Calculated properties

Calculations on YbAl3CmO7 in Cmm2, No. 35 with DFT-r2SCAN yield an atomic volume of 13 Å³ per atom.
Calculations on Na2HPO3 in P2_1/c, No. 14 with DFT-r2SCAN yield an atomic volume of 12 Å³ per atom.